First-principles data

compound, case, functional, remark, IP [eV]
BiSbSe2Te, "sheet, uniaxial ε = +4% along the shortest lattice translation", PBE+D3(BJ), -, 5.58
BiSb3Se6, sheet, AM05, -, 5.41
InSe, sheet, r2SCAN meta-GGA, -, 6.24
La2GeBr2, sheet, DFT (PBEsol), -, 4.67
SnS2, sheet, LAK, -, 6.59
SbI3, "sheet, ε_biax = +0.8% in plane", HSE06@PBE, -, 6.61
ScBiSb2S6, sheet, DFT (PBEsol), doubtful, 6.14
Sn3Se5S, sheet, DFT (PBEsol), doubtful, 6.04
SnSSe, "sheet, ε_biax = +1.6% in plane", DFT (PBEsol), doubtful, 6.49
ZrSnS4, "sheet, -0.5% biaxial strain in its plane", HSE06@PBE, -, 7.17
SrSnF2I2, sheet, DFT (PBEsol), doubtful, 6.21
MoSSe, sheet, DFT (PBE), doubtful, 5.70
BiI3, sheet, DFT (PBE), -, 6.60
Tl2O, "sheet, ε_biax = +1.5% in plane", r2SCAN meta-GGA, -, 4.98
MnP2GeS6, "sheet, on the lattice of MnP2GeSe6", DFT (PBEsol), -, 5.79
PbSe, sheet, optB88-vdW, -, 4.73